c-Si, B-Fe pair (B<sub>Si</sub>–Fe<sub>i</sub>), charge 0, spin 3/2, about C3v symmetry, nucleus: B with 4 Si at 2.07 to 2.13 Å and 1 Fe at 2.26 Å, part of the defect, 2.26 Å from the atom with the most spin | PBEsol on HSE06 geometries | isotropic component of the boron-11 hyperfine interaction: -2.23 MHz | dipolar hyperfine coupling T of ¹¹B (A∥ = a<sub>iso</sub> + 2T): 0.79 MHz | boron-11 quadrupole coupling constant (QCC): -0.31 MHz | Voronoi spin population of the atom: 0.068 electrons
zinc-blende BN, interstitial H (H<sub>i</sub>), charge 0, spin 1/2, about C3v symmetry, nucleus: B with 4 N at 1.54 to 1.57 Å, 2.23 Å from the atom with the most spin, mean of 3 alike | r²SCAN on HSE06 geometries (remark: in a test radical the isotropic part was over 25% off the all-electron value) | isotropic component of the boron-11 hyperfine interaction: 15.0 MHz | dipolar hyperfine coupling T of ¹¹B (A∥ = a<sub>iso</sub> + 2T): -0.94 MHz
4H-SiC, B dopant on a C site (B<sub>C</sub>), 4H polytype, charge 0, spin 1/2, on the quasi-cubic site of C, about C1 symmetry, nucleus: B with 4 Si at 1.92 to 1.99 Å, part of the defect and with the most spin | PBEsol on HSE06 geometries | isotropic component of the boron-11 hyperfine interaction: 7.91 MHz | dipolar hyperfine coupling T of ¹¹B (A∥ = a<sub>iso</sub> + 2T): 16.5 MHz | boron-11 quadrupole coupling constant (QCC): 1.44 MHz | Voronoi spin population of the atom: 0.237 electrons
hexagonal GaN, B-B pair (B<sub>Ga</sub>–B<sub>Ga</sub>), charge +1, spin 1/2, about C1 symmetry, nucleus: B with 3 N at 1.52 to 1.53 Å, part of the defect, 2.92 Å from the atom with the most spin | DD-PBE0 on HSE06 geometries | isotropic component of the boron-11 hyperfine interaction: -0.17 MHz | dipolar hyperfine coupling T of ¹¹B (A∥ = a<sub>iso</sub> + 2T): 0.67 MHz | boron-11 quadrupole coupling constant (QCC): 3.59 MHz | Voronoi spin population of the atom: 0.002 electrons
β-Si<sub>3</sub>N<sub>4</sub>, B-C pair (B<sub>Si</sub>–C<sub>N</sub>), charge -1, spin 1/2, on the N site with 3 Si at a mean 1.73 Å, about Cs symmetry, nucleus: B with 3 N at 1.62 Å and 1 C at 1.64 Å, part of the defect, 1.64 Å from the atom with the most spin | PBEsol on HSE06 geometries | isotropic component of the boron-11 hyperfine interaction: -19.4 MHz | dipolar hyperfine coupling T of ¹¹B (A∥ = a<sub>iso</sub> + 2T): 1.47 MHz | boron-11 quadrupole coupling constant (QCC): -1.12 MHz | Voronoi spin population of the atom: 0.001 electrons
α-quartz SiO<sub>2</sub>, B-F pair (B<sub>Si</sub>–F<sub>i</sub>), charge -1, spin 1/2, about C1 symmetry, nucleus: B with 3 O at 1.36 to 1.37 Å, part of the defect, 3.24 Å from the atom with the most spin | DD-PBE0 on HSE06 geometries | isotropic component of the boron-11 hyperfine interaction: -0.09 MHz | dipolar hyperfine coupling T of ¹¹B (A∥ = a<sub>iso</sub> + 2T): 0.51 MHz | boron-11 quadrupole coupling constant (QCC): 3.49 MHz | Voronoi spin population of the atom: 0.000 electrons
orthorhombic Si<sub>2</sub>N<sub>2</sub>O (Cmc2<sub>1</sub>), B-H pair (B<sub>Si</sub>–H<sub>i</sub>), charge -1, spin 1/2, about C1 symmetry, nucleus: B with 1 O at 1.48 Å and 3 N at 1.59 to 1.61 Å, part of the defect, 2.97 Å from the atom with the most spin | HSE06 (remark: this charge is never the stable one; in a test radical the isotropic part was over 25% off the all-electron value) | isotropic component of the boron-11 hyperfine interaction: -0.41 MHz | dipolar hyperfine coupling T of ¹¹B (A∥ = a<sub>iso</sub> + 2T): 0.86 MHz